Compound, Space group, Functional, Remark, Result
bismuth copper manganese oxide BiCu3Mn4O12, "Im-3, No. 204", r2SCAN, -, mean Mn spin magnetic moment including the spin polarization it induces 2.49 μB
β-chromium(II) pyrophosphate, -, r²SCAN+U, -, mean Cr spin magnetic moment including the spin polarization it induces 4 μB
barium strontium cobalt oxide Ba2SrCo2O6, "R-3m, No. 166", r²SCAN+U, -, mean Co spin magnetic moment including the spin polarization it induces 4 μB
FrCoVF6, C2/m, r²SCAN+U, -, mean Co spin magnetic moment including the spin polarization it induces 3 μB
yttrium ruthenium oxide YRuO4, "P2_1/c, No. 14", r2SCAN, -, mean Ru spin magnetic moment including the spin polarization it induces 2.56 μB
Ca2BiMnO6, Cmc21, r²SCAN+U, -, mean Mn spin magnetic moment including the spin polarization it induces 2 μB
magnesium manganese tin fluoride MgMnSnF6, "P312, No. 149", r²SCAN+U, -, mean Mn spin magnetic moment including the spin polarization it induces 5 μB
Sc-Zr-Cu compound Sc2ZrCu3, "P4/mmm, No. 123", r2SCAN, -, mean Zr spin magnetic moment including the spin polarization it induces 0.85 μB
CrGeOS, Cm, r2SCAN, -, mean Cr spin magnetic moment including the spin polarization it induces 4 μB
sodium iron indium fluoride NaFeInF6, "P4_2nm, No. 102", r²SCAN+U, -, mean Fe spin magnetic moment including the spin polarization it induces 4 μB
Nb-Mn-Ru compound NbMn4Ru, "F-43m, No. 216", r2SCAN, "With all its spins parallel, the crystal lies 215 meV per spin above this order in r2SCAN, which is far less than in the model. So its spins don't follow the model, and none of these values can be relied on", mean Mn spin magnetic moment including the spin polarization it induces 2.62 μB
NbMn4Al, F-43m, r2SCAN, -, mean Mn spin magnetic moment including the spin polarization it induces 1.96 μB
strontium iron nitride Sr3FeN3, "Cmcm, No. 63", r2SCAN, "Some of its fitted couplings may be false, so none of these values can be relied on", mean Fe spin magnetic moment including the spin polarization it induces 3 μB
NiSeO3, C2/m, r²SCAN+U+rVV10, -, mean Ni spin magnetic moment including the spin polarization it induces 2 μB
sodium iron sulfide Na3Fe2S4, "Pnma, No. 62", r2SCAN, -, mean Fe spin magnetic moment including the spin polarization it induces 4.18 μB
V-Ir-Pd compound V2IrPd, "P4/mmm, No. 123", r2SCAN, "With all its spins parallel, the crystal lies 22 meV per spin above this order in r2SCAN, which is far less than in the model. So its spins don't follow the model, and none of these values can be relied on", mean V spin magnetic moment including the spin polarization it induces 0.86 μB